Computed values

[PET-OMat-S (machine-learned potential)] La5P4Sb [Immm]: ΔH_f = -1.49 eV per atom
[SevenNet-0 (machine-learned potential)] AgSb2Br12 [P-1] (remark: doubtful: it includes the strain energy of another functional's geometry): ΔH_f = -0.46 eV per atom
[HSE06 hybrid DFT] Co5Y2Sb2 [P4/mmm] (remark: doubtful: it includes the strain energy of another functional's geometry): ΔH_f = -0.20 eV per atom
[DFT (PBEsol)] GaZnAg6 [P4/mmm]: ΔH_f = -0.03 eV per atom
[r2SCAN meta-GGA] ZnRuCa2O6 [I4/m]: ΔH_f = -2.04 eV per atom
[TPSS] TiNbCo6 [Fm-3m]: ΔH_f = -0.19 eV per atom
[SevenNet-0 (machine-learned potential)] Cu2AlBS4 [P1]: ΔH_f = -0.53 eV per atom
[DFT (PBEsol)] GaNaSi [P4/nmm]: ΔH_f = -0.05 eV per atom
[DFT-LDA] CoPtV2Si4 [Pm]: ΔH_f = -0.49 eV per atom
[r²SCAN-L] In2Zr3 [R-3m] (remark: doubtful: it includes the strain energy of another functional's geometry): ΔH_f = -0.23 eV per atom
[r²SCAN+D3(BJ)] TaZrHfSe6 [Cm]: ΔH_f = -1.32 eV per atom
[LAK] SnInAg6 [P-6m2] (remark: doubtful: it includes the strain energy of another functional's geometry): ΔH_f = 0.09 eV per atom
[r²SCAN+SOC] CdRhIrTi [F-43m] (remark: doubtful: it includes the strain energy of another functional's geometry): ΔH_f = -0.54 eV per atom
[PET-OMAD-S (machine-learned potential)] Cu3Ta [Fm-3m]: ΔH_f = 0.08 eV per atom
[PET-OMat-S (machine-learned potential)] Sn5SSe4 [I4/m]: ΔH_f = -0.43 eV per atom
[r²SCAN+SOC] Al3RhIr2Zr3 [P-62m]: ΔH_f = -0.99 eV per atom
[vdW-DF2] Ga3Al5N7P [P3m1]: ΔH_f = -0.96 eV per atom
[DFT (PBEsol)] GaAlO3 [C2/c]: ΔH_f = -2.56 eV per atom
[RPA@r²SCAN] ZrNa2TeO6 [R-3] (remark: doubtful: it includes the strain energy of another functional's geometry): ΔH_f = -2.27 eV per atom
[GAM] V2MgB6 [P6/mmm]: ΔH_f = -0.47 eV per atom
[r²SCAN+D3(BJ)] C4H4O2 [P2_1]: ΔH_f = -0.32 eV per atom
[r²SCAN+rVV10] InAuPd [I4mm] (remark: doubtful: it includes the strain energy of another functional's geometry): ΔH_f = -0.36 eV per atom
[PET-OMat-S (machine-learned potential)] SbSeBr [P3m1], P3m1 order with 25% unlike pairs (remark: doubtful: it includes the strain energy of another functional's geometry): ΔH_f = -0.33 eV per atom
[DFT-LDA] Li2C2N2SeS [P1], P1 chemical order, 56% hetero-pairs (remark: doubtful: it includes the strain energy of another functional's geometry): ΔH_f = -0.27 eV per atom